Within GGA-PBEsol, CV2 [P-3m1] (+2.4% uniaxial strain along [11-20]) (remark: doubtful: the cells may differ in a second way, such as a distortion that only some of them made, so their differences needn't come from the stated change; without LO-TO splitting) is found to have a maximum zone-center phonon frequency (no LO-TO splitting) of 751 1/cm. Within GGA-PBEsol, Zr$_{2}$Ir$_{3}$Cd$_{2}$ [R$\bar{3}$m, rhombohedral] is found to have a C$_{33}$ of 232.1 GPa, a C$_{44}$ of 27.53 GPa, a Poisson's ratio (Hill) of 0.368, a longitudinal sound speed in the polycrystalline material of 4.101 km/s, a v$_{t}$ (polycrystal) of 1.872 km/s and a Θ$_{D}$ (elastic) of 237.7 K.